First-principles data

As measured, FePrSi (P4/nmm) has a = 4.072, c = 6.927 Å (PbFCl type). When FePrSi (space group P4/nmm) is calculated with GGA-PBEsol, the crystal density is 7.124 g/cm^3, the mean nearest-neighbor separation is 2.503 Å, the a-axis length is 3.987 Å, the lattice constant c is 6.594 Å and the mean Fe-site bond distance (CN = 4) is 2.305 Å.
We ran SevenNet-l3i5 (machine-learned potential) on PtTiZn (space group Cmcm) (remark: without LO-TO splitting) and found that its ω_max(Γ) is 238 1/cm.
We ran r2SCAN+D3(BJ) on GeN8Sc6Zn (space group P-42m) and found that its theoretical electronic band gap is 2.2 eV.
When Be4SeTe3 (space group Amm2) is calculated with HSE, the wavenumber of the lowest-lying optical phonon at the Brillouin zone centre (negative if imaginary) is 31.29 1/cm.
When Cr2NbSi (space group Ama2) is calculated with PET-OMat-S (machine-learned potential), the wavenumber of the lowest-lying optical phonon at the Brillouin zone centre (negative if imaginary) is 159.4 1/cm.
We ran LDA on Cs2TlInBr4 (space group P2/m) and found that its theoretical electronic band gap is 2.4 eV.
We ran r²SCAN on Hg8SeTe7 (space group P3m1) and found that its crystal density is 7.684 g/cm^3, its mean nearest-neighbor separation is 2.815 Å, its a-axis length is 4.611 Å, its lattice constant c is 30.25 Å and its mean Hg-site bond distance (CN = 4) is 2.828 Å.
We ran PET-OMat-S (machine-learned potential) on AlCo2Fe8Sn (space group I4/mmm) (remark: without LO-TO splitting) and found that its ω_max(Γ) is 316 1/cm.
We ran HSE on BaCuLaS2Te (space group Cmcm) and found that its crystal density is 4.924 g/cm^3, its mean nearest-neighbor separation is 2.639 Å, its a-axis length is 4.235 Å, its length of lattice vector b is 14.52 Å, its lattice constant c is 11.66 Å and its average distance from Te to its 2 nearest neighbors is 2.671 Å.
We ran GGA-PBEsol on NSc3 (space group R-3c) and found that its enthalpy of formation is -0.9 eV/atom.
We ran GGA-PBEsol on MoSi8VW2 (space group P4/mmm) and found that its N(E) within ~0.4 eV of EF is 0.230 states/eV per atom, its modulus of rigidity (Hill average) is 181.9 GPa, its Young's modulus (Voigt–Reuss–Hill average) is 426.6 GPa, its single-crystal elastic constant C11 is 376.1 GPa, its single-crystal elastic constant C12 is 151.4 GPa and its single-crystal elastic constant C13 is 97.16 GPa.
We ran HSE on Hf4N2PSn (space group P-6m2) and found that its enthalpy of formation is -1.3 eV/atom.